ClRhTe, sheet; HISS; calculated largest eigenvalue gap in the neighborhood of the Fermi level 2.766 eV; calculated gap between the highest occupied and lowest unoccupied levels 2.766 eV
NbPt₇ [Fmmm]; DFT-PBEsol; V/N 15.2 Å^3/atom
Ca₂O₅W [C2], Ag incorporated on the Ca sublattice (AgCa), site fraction 1/8; r2SCAN+D3(BJ)-ATM (remark: doubtful: it includes the strain energy of another functional's geometry); substitutional energy 7.58 eV
ordered Cd₀.₂₅Zn₀.₇₅Se₀.₅Te₀.₅(112̄0) surface [R3m], 8.4 Å thick film; DFT-PBEsol; EA 3.82 eV
NbTi, (110) film, ~10 Å thick, outermost Nb replaced by Ta; DFT-PBEsol; N(E) within ~0.2 eV of EF 1.777 states/eV per atom
Mo₄Nb₆TaTi [Immm]; DFT-PBEsol; E_form -0.08 eV atom⁻¹
LiPSr(112̄0) surface [P6̄m2], 6.4 Å thick film; DFT-r2SCAN; average nearest-neighbor distance ⟨dNN⟩ 2.559 Å; vertical distance between the film's topmost and bottommost nuclei 4.324 Å; minimum interatomic distance 2.324 Å
FeNbRu₂(110) surface [P4/mmm], 8.8 Å thick film; mBEEF; N(E) within ~0.2 eV of EF 0.725 states/eV per atom; DOS spin polarization near EF -9.76 %; maximum spin magnetic moment on a single atom 3.339 μ_B
Pb₇S₅SeTe [Imm2], neutral Pb monovacancy (VPb) (site 2 of 7), simulation box of 28 atoms; DFT-r2SCAN; average outward displacement of the defect's nearest neighbors 0.112 Å; largest displacement of a host atom 0.520 Å
YScSe2 [P4/mmm], Cl substituting for Se (next to 2 Sc and 4 Y), 1 in 16; DFT-r2SCAN; substitutional energy 1.22 eV
O₆OsSr₂ [P3̄], neutral O self-interstitial (Oᵢ), simulation box of 27 atoms; DFT-PBEsol; calculated largest eigenvalue gap in the neighborhood of the Fermi level 0.501 eV; calculated gap between the highest occupied and lowest unoccupied levels 0.501 eV
Ba₂NbO₆Tl [C2/m], Cl incorporated on the O sublattice (ClO) (4-fold site), site fraction 1/24; BLYP; calculated largest eigenvalue gap in the neighborhood of the Fermi level 1.251 eV; calculated gap between the highest occupied and lowest unoccupied levels 0.000 eV
Ni3Al2 [Fdd2]; r2SCAN+rVV10; E_form -0.51 eV atom⁻¹
NiAs-type titanium monosulphide, vanadium incorporated on the Ti sublattice, site fraction 1/18; PET-OMAD-S (machine-learned potential); substitutional energy 1.19 eV
BiCa₈Sb₅ [I4̄], neutral Bi antisite on the Ca site (BiCa) (site 2 of 2), vs. pure elements, 28 atoms/cell; DFT-r2SCAN; E_f 1.99 eV
Ge₃PbS₈Se₂Sn₈Te₂ [Cm]; DFT-HSE06; calculated energy band gap 1.18 eV